HSE06 hybrid DFT run on Sr11Ge4N6 (P4/nbm) finished: calculated E_g (direct) = 0.43 eV
derived from HSE06, and from the study of a defect (r2SCAN+rVV10, against HSE06's band edges) run on Sc₂Ge₃Br₁₂ (Pm), substitutional Ga on the Ge site finished: energy separation between the dopant's acceptor level and the closer band edge = 1.47 eV
r2SCAN meta-GGA run on ThCN (C2/m) finished: ρ = 8.38 g/cm3, signed distance to the hull of all other phases (positive above) = 31 meV/atom, cohesive energy of the solid = 7.26 eV per atom
r2SCAN+rVV10 run on MgHfTe₃ (R3̄) finished: G-modulus = 25 GPa, modulus of elasticity = 64 GPa